Computed values

Formula & Symmetry & Case & Method & Vacuum work function [eV] \\
\hline
Zr5Pb3B & P63/mcm, no. 193 & (10-10) surface & r2SCAN & 4.24 \\